First-principles data

Compound, Symmetry, System, Method, Remark, Result
W, Pm-3n, "O trapped at a vacancy, the lowest of the inequivalent W sites, O next to 4 W", RPBE on rescaled r2SCAN geometries, not checked against measurements, "ZPE-uncorrected E_bind(O_i–vacancy) with attraction taken as positive 1.68 eV; zero-point-corrected vacancy binding energy E_bind of interstitial O (ZPE from r2SCAN, positive when binding is favorable) 1.72 eV"
dinickel silicide, "Pnma, no. 62", "O at a vacancy trap on the Ni sublattice, lowest-energy Ni site, O coordinated by 2 Si and 2 Ni", PBEsol on rescaled r2SCAN geometries, not checked against measurements; includes the vacancy's move to another kind of site, "ZPE-uncorrected E_bind(O_i–vacancy) with attraction taken as positive 1.01 eV; zero-point-corrected vacancy binding energy E_bind of interstitial O (ZPE from r2SCAN, positive when binding is favorable) 1.01 eV"
Al3Sc, Pm-3m, "O trapped at a vacancy of Al, O next to 3 Al and 2 Sc", r2SCAN+rVV10 on rescaled r2SCAN geometries, not checked against measurements, "ZPE-uncorrected E_bind(O_i–vacancy) with attraction taken as positive 0.38 eV; zero-point-corrected vacancy binding energy E_bind of interstitial O (ZPE from r2SCAN, positive when binding is favorable) 0.41 eV"
Ni2Al3, "P-3m1, no. 164", "O at a vacancy trap on the Al sublattice, energetically most favorable Al site, O adjacent to 3 Al, one Ni atom leaving its site to form the antisite Ni_Al", r2SCAN meta-GGA, not checked against measurements; includes the vacancy's move to another kind of site, "ZPE-uncorrected E_bind(O_i–vacancy) with attraction taken as positive 0.77 eV; Eb of interstitial O to the vacancy (with ZPE, Eb > 0 for attraction) 0.76 eV"
Ti2AlC, "P6_3/mmc, no. 194", "O at a vacancy trap on the Ti sublattice, O–Ti coordination number 3, V_Ti rearranged to V_Al + Al_Ti", r2SCAN meta-GGA, "not checked against measurements; the lone vacancy reconstructs, with one Al atom moved from its own site to a site of Ti", "ZPE-uncorrected E_bind(O_i–vacancy) with attraction taken as positive 0.68 eV; Eb of interstitial O to the vacancy (with ZPE, Eb > 0 for attraction) 0.68 eV"
PtAl2, Fm-3m, "O trapped at a vacancy of Al, O next to 3 Al, one Pt atom moved from its own site to a site of Al", PBEsol on rescaled r2SCAN geometries, "not checked against measurements; a lower, broken-up form of the interstitial isn't counted", "ZPE-uncorrected E_bind(O_i–vacancy) with attraction taken as positive 1.12 eV; zero-point-corrected vacancy binding energy E_bind of interstitial O (ZPE from r2SCAN, positive when binding is favorable) 1.12 eV"
rhodium aluminide, "Pm-3m, no. 221", "O at a vacancy trap on the Al sublattice, O coordinated by 4 Al and 1 Rh, one Rh displaced from its lattice site onto the Al sublattice", RPBE on rescaled r2SCAN geometries, not checked against measurements, "ZPE-uncorrected E_bind(O_i–vacancy) with attraction taken as positive 0.18 eV; zero-point-corrected vacancy binding energy E_bind of interstitial O (ZPE from r2SCAN, positive when binding is favorable) 0.19 eV"
Ru2Al3, "I4/mmm, no. 139", "O at a vacancy trap on the Al sublattice, the lowest of the inequivalent Al sites, O next to 4 Al and 1 Ru, one Ru atom moved from its own site to a site of Al", PBEsol on rescaled r2SCAN geometries, not checked against measurements, "ZPE-uncorrected E_bind(O_i–vacancy) with attraction taken as positive 1.22 eV; zero-point-corrected vacancy binding energy E_bind of interstitial O (ZPE from r2SCAN, positive when binding is favorable) 1.24 eV"